Calculated properties

[HSE06 defect levels and relaxation energies in a Poisson and trap-rate device model] isolated niobium in 5-nm-thick HfO2 atop 3.8-nm-thick SiO2: memory window = 2.89 V, log10 of the retention time in s = 10.8, log10 of the erase time in s = -0.655